Within HSE06 hybrid DFT, a Si dangling bond (backed by two O and one Si) with B in place of the Si near the interface of SiO2 on Si(110) (1.4 Å into the a-SiO2 from interface 1) (remark: one site in one model; not checked against measurements) is found to have a passivation reaction energy (negative if exothermic) exchanging atoms with α-rhombohedral B and Si (Fermi level at mid-gap of Si) of -1.01 eV.

Within r2SCAN meta-GGA, a Si dangling bond (backed by two Ge and one O) with B in place of the Si near the interface of HfO2/SiO2 on Si0.75Ge0.25(001) strained to Si (0.4-Å depth in Si0.75Ge0.25 relative to interface 4, where the lower (001) face of Si0.75Ge0.25 meets SiO2) (remark: one site in one model; not checked against measurements) is found to have a passivation reaction energy (negative if exothermic) exchanging atoms with α-rhombohedral B and Si (Fermi level at mid-gap of Si0.75Ge0.25) of -0.33 eV.